r2SCAN meta-GGA gives Zn at the (10-11)[1-210] symmetric tilt grain boundary in hcp Ru (one solute atom per 0.66 nm²) (remark: this method missed its lab check) a segregation energy at the most stable site, relative to a substitutional site in bulk Ru (negative = favorable segregation) of -0.54 eV.